First-principles data

transition-state theory on HSE06-D3(BJ)//r2SCAN+rVV10 predicts that the reaction O-H* + Mo(PhEt)2 → O-Mo(PhEt)(PhEt·H)* (Mo(PhEt)2 = bis(ethylbenzene)molybdenum) on a-SiO2 slab with 4.1 surface OH per nm² (lateral cell area 1.45 nm², under 10 Pa of gas) (remark: r2SCAN+rVV10 missed its lab check on sticking probabilities; a lower path may exist; an approximate top, which may be no true saddle; one patch of a glass that a learned potential made; the product can fall back, so it assumes a further step that takes 1 s; the slab has a lower form) has a log10 of the net rate per site in s⁻¹ at 150 °C, ignoring competing reactions of -4.4, a log10 of the net rate per site in s⁻¹ at 250 °C, ignoring competing reactions of -6.4, a log10 of the net rate per site in s⁻¹ at 350 °C, ignoring competing reactions of -7.9 and a log10 of the net rate per site in s⁻¹ at 450 °C, ignoring competing reactions of -8.9.
DFT-r2SCAN predicts that hexagonal CoZr6As2 in P-62m (cell and coordinates from the r²SCAN meta-GGA) has a ρ₀λ product along a (constant mean free path approximation) of 33.8 ×10⁻¹⁶ Ω m², a c-axis ρ₀λ figure of merit in the constant-mean-free-path approximation of 7.42 ×10⁻¹⁶ Ω m² and a resistivity times electron mean free path (same λ for all states, from the directional mean of the conductivity) of 15.5 ×10⁻¹⁶ Ω m².
transition-state theory on r2SCAN+rVV10 predicts that an isolated Ge atom on bare Si(100) with tilted surface dimers in p(2×2) order (remark: this method missed its lab check on barriers; the search for paths was incomplete; a lower route may have been missed; probably depends on the cell's size; assumes that the spin changes freely along the path) has a jump rate per path along the easiest diffusion direction at 25 °C of 19 s⁻¹, a jump rate per path along the easiest diffusion direction at 100 °C of 3600 s⁻¹, a jump rate per path along the easiest diffusion direction at 250 °C of 1.4e+06 s⁻¹ and a jump rate per path along the easiest diffusion direction at 400 °C of 3.8e+07 s⁻¹.
r2SCAN+rVV10 gives a neutral C atom on Si's site in clean Si(001)-2×1, strained by −1.5% in its plane (periodic cell with a 2.29 nm² cross section) a Hirshfeld charge of the C atom (in the sixth atomic layer) of -0.26 e and a Hirshfeld charge of the C atom (in the ninth atomic layer) of -0.26 e.
DFT-r2SCAN gives an O atom (bonded to 4 In; 3.34 Å from the defect) at an O vacancy holding one H (charge +1; as H on metal; the missing O was bonded to 2 In and 2 Zn; nearest metals Zn at 1.8 Å, Zn at 1.9 Å, In at 2.0 Å, In at 2.6 Å and In at 3.7 Å) in In-Ga-Zn oxide (amorphous, 4:2:3 metal atomic ratio) (remark: such values missed their lab check; a learned potential made the glass) a C_Q (e²qQ/h) of ¹⁷O of 2.54 MHz and a η (EFG) of 0.49.
transition-state theory on rev-vdW-DF2//r2SCAN+rVV10 predicts that the reaction [C2H3O2]* + HfI4 → I* + [C2H3O2]HfI3* at a full inhibitor layer of acetic acid (bound by AcOH → C2H3O2* + ½ H2; 7.6 per nm²), less one molecule per cell, on Ru(0001) (clean surface) (lateral cell area 1.57 nm², under 10 Pa of gas) (remark: not checked against measurements; a higher saddle may lie on the way; from a constrained structure, not a true saddle; the top may be a constrained point on the way into the layer; with estimated vibrations) has a log10 of the surface reaction rate constant relative to the adsorbed state, k in s⁻¹, T = 250 °C of 6.5.
DFT-PBEsol gives Sc substituting for Ga in rhombohedral indium gallium zinc oxide in R3m (ordered structure, neutral charge state) an on-site IFC of Sc (softest axis) of 16.3 eV/Å², a middle eigenvalue of the on-site force-constant matrix of Sc of 21.2 eV/Å² and an on-site spring constant k_max of scandium in the direction of greatest stiffness of 21.2 eV/Å².
CCSD(T)//ωB97X-D3(BJ) predicts that the gas-phase dissociative electron attachment e⁻ + TiCpF → TiF + Cp⁻ (remark: not checked against measurements) has a thermochemical threshold at 0 K of 2.89 eV.
transition-state theory on optB88-vdW//r2SCAN+rVV10 gives the reaction RuO3(OH)* + H2 → RuHO2(OH)2* on TiN(111), with a full layer of O in the places of the next N, and H on one O in three, carrying the product of O-H* + RuO4 → O* and (RuO4·H)* (0.93 nm² cell, gas at 10 Pa) (remark: not checked against measurements; a structure isn't fully relaxed; includes a rearrangement of the surface; the adsorbed molecule has a nearly broken bond; the reference surface relaxed to a lower form) an activation energy of the reaction from the adsorbed state, from the local Arrhenius slope at 250 °C of 1.14 eV, a log10 of the surface reaction rate constant relative to the adsorbed state, k in s⁻¹, T = 250 °C of 2.4 and a log10 of forward reaction events per site per second at 250 °C, disregarding the reverse reaction of 0.1.
transition-state theory on rev-vdW-DF2//r2SCAN+rVV10 gives tetrakis(dimethylamido)hafnium adsorbed on a full inhibitor layer of pyridine (bound by pyridine + H* → C5H6N*; 1.4 per nm²), less one molecule per cell, on amorphous TiO2 with 4.1 OH per nm² (1.46 nm² cell, gas at 10 Pa) (remark: not checked against measurements; one patch of a glass that a learned potential made; with estimated vibrations) a log10 of the equilibrium site occupancy (fraction of sites) by the intact molecule at 250 °C, neglecting reactions of -2.4.
RPBE predicts that Si_Pt-V_Pt pair in tetragonal diplatinum silicide in I4/mmm (remark: the same calculation in r2SCAN missed its lab check on diffusion in compounds) has an effective defect formation energy in the stoichiometric compound at 300 °C of 3.27 eV.
rev-vdW-DF2 predicts that solid Fe(tmeda)(hfac)2 (molecular solid, P21/c, 4 f.u. per primitive cell) (remark: this method missed its lab check on differences between like compounds; this functional's sublimation energies depend on the pseudopotentials) has a vibrationless sublimation energy Δ_subE at 0 K of 131.7 kJ/mol, an enthalpy of sublimation at 298 K, estimated as the static sublimation energy minus 2RT of 126.7 kJ/mol, a static sublimation energy without molecular relaxation of 140.9 kJ/mol and a conformational energy change from the in-crystal to the relaxed gas-phase geometry of -9.2 kJ/mol.
PBE0-D3(BJ)/SMD//B3LYP-D4 predicts that Si–O bond cleavage in SiF3-OSi(OH)3 (a cluster model of SiO2) by HF in aqueous solution (3 extra explicit H2O, [etchant] = 1 M, associative pathway) (remark: this method missed its lab check; in ωB97M-V/SMD it lies below a neighboring minimum, so is no barrier from that side) has a relative Gibbs energy of the third transition state (hydrogen transfer, 25 °C, separated reactants = 0) of 9.8 kJ/mol.
r2SCAN with spin–orbit coupling predicts that ZrCuSi2 in P4/nmm (r2SCAN structure) has a ρ₀λ product along a (constant mean free path approximation) of 13.3 ×10⁻¹⁶ Ω m², a c-axis ρ₀λ figure of merit in the constant-mean-free-path approximation of 22.7 ×10⁻¹⁶ Ω m² and a resistivity times electron mean free path (same λ for all states, from the directional mean of the conductivity) of 15.5 ×10⁻¹⁶ Ω m².
rev-vdW-DF2 gives the Rh(110) slab with a single Sn-for-Rh substitution at 5.2 Å depth (remark: run without spin, though it may be magnetic) a vertical position of Sn above the clean surface's outermost atoms of -5.23 Å, an off-centre displacement of the tin atom of 0.00 Å, a r(Sn–nearest Rh) of 2.69 Å, an atoms-in-molecules (AIM) charge of tin of 0.87 e and a maximum host-atom displacement Δr_max of 0.12 Å.
DFT-r2SCAN gives a Ga atom (neighbours O at 1.85, 1.86, 1.88 and 1.90 Å; nearest metal Ga at 2.85 Å; 1.86 Å from the defect) at an O vacancy (charge +1; the missing O was bonded to 3 Ga; nearest metals Ga at 1.7 Å, Ga at 1.9 Å, Ga at 2.0 Å, Ga at 3.1 Å and Ga at 3.4 Å) in amorphous Ga2O3 (remark: not checked against measurements; a learned potential made the glass; this method's Ga and In couplings were 30 to 70% too small in two measured radicals; the isotropic part lacks core polarization; this form is never the stable one in HSE06) an isotropic average Tr(A)/3 of the ⁶⁹Ga hyperfine tensor of 260 MHz, a smallest-magnitude principal value of the ⁶⁹Ga hyperfine tensor of 249 MHz, an intermediate-magnitude principal component of the gallium-69 hyperfine interaction of 250 MHz and a largest-magnitude ⁶⁹Ga A-tensor principal component of 281 MHz.
LAK + defect scattering theory predicts that off-center substitutional Cl at the V site in tetragonal vanadium trialuminide in I4/mmm (TiAl3 prototype, Pearson symbol tI8) (remark: not checked against measurements; only the initial slope, as a whole at.% may add far less) has an average residual resistivity per at.% over crystal directions, dilute limit of 195 μΩ cm per at.%.
DFT-HSE06 gives interstitial N in wurtzite gallium nitride (charge +2, spin 1/2, about C1 symmetry, nucleus: Ga with 4 N at 1.92 to 1.95 Å, 5.38 Å from the atom with the most spin) a ⁶⁹Ga quadrupolar coupling constant C_Q of -10.4 MHz, a quadrupole asymmetry parameter of 0.65, a Voronoi spin population of the atom of 0.002 electrons, a p-projected spin magnetization within the atom's PAW sphere of 0.001 electrons and an atomic d spin population ρ_d (PAW sphere) of 0.001 electrons.
DFT-r2SCAN gives an As dangling bond (backed by two Ga and one In) with added F near the interface of Al2O3 on In0.5Ga0.5As(110) (1.0 Å into the In0.5Ga0.5As from interface 2, the lower (110) face of In0.5Ga0.5As against Al2O3) (remark: one site in one model; the site was built around H, so may be tight; a lower structure may be missing; the passivant doesn't stay bonded at the defect; the defect moves or rebonds away from this site; not checked against measurements) an energy released on binding a free F atom with the Fermi level in the middle of the In0.5Ga0.5As band gap of 3.43 eV and a binding energy with respect to free atomic fluorine for a Fermi level at the In0.5Ga0.5As conduction-band edge (positive means favourable) of 3.52 eV.
LAK on r2SCAN geometries gives an O atom (bonded to 1 In and 2 Zn; 3.82 Å from the defect) at interstitial H (charge +1; as a hydroxyl; nearest metals Zn at 2.4 Å, Zn at 2.6 Å, Zn at 2.6 Å, Zn at 2.6 Å and Zn at 2.7 Å) in amorphous InZnO_x (In/Zn = 1/2) (remark: such values missed their lab check; a learned potential made the glass; the structure isn't a minimum in HSE06) a C_Q (e²qQ/h) of ¹⁷O of 2.73 MHz.
DFT-HSE06 predicts that a V_O–NH complex near the a-SiO2/a-InGaZnO4 interface (model 2) (2.3 angstroms inside the InGaZnO4 (amorphous) from interface 1) (remark: one site in one model; the passivant doesn't stay bonded at the defect) has a net spin moment of the cell at charge +1 of 1 μ_B and a largest Hirshfeld-projected spin on any one atom, an N atom, charge state +1 of 0.80 μ_B.
HISS gives O vacancy decorated with 2 H atoms near the amorphous Al2O3/amorphous InGaZn4O7 interface (0.7 angstroms inside the Al2O3 (amorphous) from interface 1) (remark: one site in one model; the passivant doesn't stay bonded at the defect; includes a wider rearrangement of the stack; the same calculation in HSE06 missed its lab check) a +4/+2 trap level above the valence band edge of amorphous InGaZn4O7 of 3.24 eV.
DFT-PBEsol predicts that Ga on Co's site in hcp Co in P63/mmc has a m_loc (solute) of -0.1 μ_B and a total magnetization change on defect formation of -3.0 μ_B.
r2SCAN+rVV10 gives the polar Pca2₁ phase of Hf0.5Zr0.5O2 with 3.12 cat.% Mg and compensating vacancies on 1.56% of O sites (film constrained in plane to the (111) net of the polar phase, biaxially strained by +1%, own lowest-energy orientation, alloy modeled by one Zr16Hf15MgO63 SQS) an ECN(O) of 3.4 and an average length of bonds to O of 2.140 Å.